We ran r²SCAN on Na2Ga2GeS6 (space group Fdd2) (remark: signs depend on the cell's orientation) and found that its electrooptic constant r<sub>51</sub> is -1.39 pm/V, its electrooptic constant r<sub>13</sub> is -0.70 pm/V, its electrooptic constant r<sub>23</sub> is 0.49 pm/V, its electrooptic constant r<sub>42</sub> is 0.44 pm/V and its electrooptic constant r<sub>33</sub> is 0.15 pm/V.
When Ca<sub>4</sub>YO(BO<sub>3</sub>)<sub>3</sub> (space group #8) is calculated with r²SCAN (remark: signs depend on the cell's orientation), the electrooptic constant r<sub>62</sub> is -1.43 pm/V, the electrooptic constant r<sub>33</sub> is 1.12 pm/V, the electrooptic constant r<sub>21</sub> is -1.05 pm/V, the electrooptic constant r<sub>31</sub> is 1.02 pm/V, the electrooptic constant r<sub>42</sub> is -0.97 pm/V and the electrooptic constant r<sub>11</sub> is 0.93 pm/V.